Computed values

RhSb2 (space group P21/c), Rh vacancy | r2SCAN with HSE06 band edges (remark: further charges may be stable) | ε(0/-1) − E_v: 0.00 eV | E_c − ε(0/-1): 0.11 eV